Simulation summary

When Ba1 Lu2 Se6 Sr1 in Cm is calculated with PBEsol, the electron band mass is 1.05 mₑ.
When ordered Sn0.5Si0.5O2 in I-4 is calculated with CHGNet 0.3.0+D3(BJ) (machine-learned potential), the volume per atom is 17.7 Å^3/atom.